{"formula": "amorphous SiO_x (x = 1.75) in a supercell of composition Si40O70", "case": "reaction Si-O + HBr → Si-Br + H-O of one molecule with one Si-O bond, attack on Si bonded to 3 O and 1 Si, at one 1.63 Å bond chosen for a low-energy TS, the leaving O linking 2 Si at 129°", "xc": "r2SCAN on r2SCAN+rVV10 geometries", "remark": "not checked against measurements; the glass is a bond-switching model", "energy of the molecule beside the bond before it reacts (relative to the free gas and the empty glass) [eV]": -0.11}